First-principles data

Crystal	Symmetry	Case	Theory	Remark	ΔH<sub>f</sub> [eV atom⁻¹]
Ba1 O9 Sr2 Ti3	#164	-	PBEsol	-	-3.24
S1 Se1 Ti1	#44	-	PBE	doubtful: it includes the strain energy of another functional's geometry	-1.11
C3 Ge3 Si8	#8	-	PBE	-	0.43
Zr4Bi5P3	Pm	-	PBE	doubtful: it includes the strain energy of another functional's geometry	-0.47
Ni3 Pd1	#65	-	MACE-MPA-0 (machine-learned potential)	-	0.06
Mg2CdSn5O8	Pm	-	r2SCAN+D3(BJ)	-	-1.67
Be2 C1 Li2 Se1	#99	-	RPBE	doubtful: it includes the strain energy of another functional's geometry	-0.26
Ba2ZrTiO6	P4/mmm	started as Pmm2	SevenNet-l3i5+D3(BJ) (machine-learned potential)	-	-3.24